Simulation summary

crystal	space group	system	theory	remark	result
trigonal K3HfTa2O9	P-3m1, No. 164	neutral K vacancy defect (site 1 of 2), 45-atom cell	HSE06	-	density of states within about 0.4 eV of the Fermi level 0.378 states/eV per atom
tetragonal Au2Ag	I4/mmm, No. 139	-	GGA-PBEsol	-	density of states within about 0.4 eV of the Fermi level 0.269 states/eV per atom
monoclinic CaCoGa4	P2_1/m, No. 11	Al substituting for Co, 1 in 4	GAM	doubtful: it includes the strain energy of another functional's geometry	substitution energy 0.64 eV
LaPdGe2Si	I4mm	(100) surface, 6.7 Å film	HSE06	-	work function 3.94 eV
tetragonal Cd2SPo	I-42d, No. 122	-	r²SCAN-L	doubtful: the gap is so narrow that the bands may be inverted	mean electron mass 0.04 m_e
tetragonal YRhBi2	P4/nmm, No. 129	-	PET-MAD-S 1.6 (machine-learned potential)	-	volume 24.6 Å³/atom
orthorhombic Cu3SbTe4	Pmn2_1, No. 31	-	r²SCAN+D3(BJ)-ATM	-	energy of formation -0.06 eV/atom
Cu3ZnAl2	Imma	(001) surface, 12.5 Å film	vdW-DF2	doubtful: it includes the strain energy of another functional's geometry	surface energy 0.32 J/m2
tetragonal La2AgAl7	P4mm, No. 99	-	HSE06	-	density of states within about 0.4 eV of the Fermi level 0.294 states/eV per atom
InVO4-V	-	Zn substituting for vanadium, 1 in 4	r²SCAN	-	net spin moment of the cell 3 μB; largest spin moment on one atom 0.795 μB
monoclinic Lu2ZnO4	C2/m, No. 12	Cd substituting for Zn, 1 in 4	HSE06	-	theoretical widest gap near the Fermi level 4.032 eV; theoretical gap between filled and empty levels 4.032 eV
tetragonal NiAg8	I4/mmm, No. 139	Au substituting for Ag (next to 10 Ag and 2 Ni), 1 in 24	WC	-	density of states within about 0.4 eV of the Fermi level 0.445 states/eV per atom
trigonal Nb4V2Mo3	P-3m1, No. 164	(10-10) facet, 3.9 Å film	HSE06	-	density of states within about 0.2 eV of the Fermi level 1.009 states/eV per atom
Nb8Fe	Fmmm	(001) surface, 6.8 Å film	GGA-PBEsol	-	density of states within about 0.2 eV of the Fermi level 1.229 states/eV per atom; spin polarisation near the Fermi level 5.76 %; largest spin moment on one atom 1.459 μB
tetragonal RhCu4Ag4	I4/mmm, No. 139	-	HSE06	-	theoretical band gap 0.00 eV
AgCrP2S6	P2/c	Cd substituting for Ag, 1 in 4	PBEsol+DMFT	not the ground state	largest lasting moment of a d shell in the paramagnet 3.709 μB; largest instantaneous moment of a d shell 3.846 μB
BaSi4O9	P-6c2	In substituting for Si (6-fold site), 1 in 8	HSE06	-	theoretical widest gap near the Fermi level 5.932 eV; theoretical gap between filled and empty levels 0.000 eV
monoclinic FeAs4	C2/m, No. 12	-	HSE06	doubtful: it includes the strain energy of another functional's geometry	energy of formation -0.03 eV/atom
A-La2O3	-	(10-11) facet, 11.8 Å film	PBEsol+D3	-	surface energy 1.77 J/m2
Rb2TiF5	Immm	(010) surface, 12.6 Å film	r²SCAN+D3(BJ)	-	theoretical band gap 0.00 eV
hexagonal Zr5Ge3	P6_3/mcm, No. 193	Ta substituting for Zr (15-fold site), 5% Ta	r²SCAN	-	lattice constant a 8.067 Å; lattice constant c 5.600 Å; mean distance from the doped site to its 15 nearest neighbours 3.223 Å; change in volume per atom -0.901 %
orthorhombic CoNi3Al4	Pmmm, No. 47	Li substituting for Ni (site 2 of 2), 1 in 12	TM	doubtful: the cells may be in different spin or electronic states, so their differences needn't come from the stated change	density of states within about 0.4 eV of the Fermi level 0.459 states/eV per atom; net spin moment of the cell 1.83 μB
hexagonal HfZrAsP	P6_3mc, No. 186	-	rev-vdW-DF2	-	density of states within about 0.4 eV of the Fermi level 0.278 states/eV per atom
TaNbW6	Cmmm	neutral W-on-Ta antisite, 32-atom cell	HSE06	-	density of states within about 0.4 eV of the Fermi level 0.326 states/eV per atom